Simulation summary

PBE0-D3(BJ)//ωB97X-D3(BJ) predicts that the gas-phase dissociation Ru(allyl)I(CO) → Ru(allyl)(CO) + I (remark: not checked against measurements) has a bond dissociation energy at 0 K of 2.92 eV.

B2GP-PLYP-D3(BJ)//ωB97X-D3(BJ) gives the gas-phase dissociation TaO(OH)3 → TaO(OH)2 + OH (remark: not checked against measurements) a bond dissociation energy at 0 K of 5.53 eV.

CCSD(T)//ωB97X-D3(BJ) gives the gas-phase dissociation InH(NH2) → In(NH2) + H (remark: not checked against measurements) a bond dissociation energy at 0 K of 1.01 eV.

B2GP-PLYP-D3(BJ)//ωB97X-D3(BJ) gives the gas-phase dissociation Si(nBu)Cl2 → Si(nBu)Cl + Cl (remark: not checked against measurements) a bond dissociation energy at 0 K of 3.39 eV.

B2GP-PLYP-D3(BJ)//ωB97X-D3(BJ) gives the gas-phase dissociation acnac → CH3CCHC(O)CH3 + NMe (parent molecule: the neutral radical of the 4-methylamino-3-penten-2-onato ligand) (remark: not checked against measurements) a bond dissociation energy at 0 K of 3.93 eV.

B2GP-PLYP-D3(BJ)//ωB97X-D3(BJ) predicts that the reaction TeO2F2(g) → TeOF2(g) + O(g) (remark: not checked against measurements) has a bond dissociation energy at 0 K of 1.76 eV.

PBE0-D3(BJ)//ωB97X-D3(BJ) gives the reaction SnOBr2(g) → SnBr2(g) + O(g) (remark: not checked against measurements) a bond dissociation energy at 0 K of 2.27 eV.

B2GP-PLYP-D3(BJ)//ωB97X-D3(BJ) gives the gas-phase dissociation ZnMe(NiPr2) → Zn(NiPr2) + CH3 (remark: not checked against measurements) a bond dissociation energy at 0 K of 3.20 eV.

B2GP-PLYP-D3(BJ)//ωB97X-D3(BJ) predicts that the reaction ReO3H(g) → ReO2H(g) + O(g) (remark: not checked against measurements; a ground state's spin is unsure) has a bond dissociation energy at 0 K of 6.95 eV.

r2SCAN-D4//ωB97X-D3(BJ) predicts that the reaction HfOI2(g) → HfOI(g) + I(g) (remark: not checked against measurements) has a bond dissociation energy at 0 K of 3.59 eV.

PBE0-D3(BJ)//ωB97X-D3(BJ) gives the reaction RuF(NH2)(g) → Ru(NH2)(g) + F(g) (remark: not checked against measurements) a bond dissociation energy at 0 K of 4.94 eV.

r2SCAN-D4//ωB97X-D3(BJ) gives the reaction Fe(CO)4(OH2)(g) → Fe(CO)3(OH2)(g) + CO(g) (remark: not checked against measurements; the double hybrid and the other functionals disagree) a bond dissociation energy at 0 K of 1.32 eV.